Computed values

formula, space group, theory, result
CaCdO2, P4/mmm, RPA@r2SCAN, excess enthalpy over a mechanical mixture of Fm-3m CaO and Fm-3m CdO -20.08 meV per atom
CoAl4As4Se, "R3m, No. 160", r2SCAN meta-GGA, largest atomic spin magnetic moment 2.428 Bohr magnetons
Y2AuO2, I4/mmm, MS0, electronic DOS in a window of about ±0.2 eV centered on the Fermi energy 0.167 states/eV per atom
AsPO4, Cmcm, optB86b-vdW, E_f -1.82 eV per atom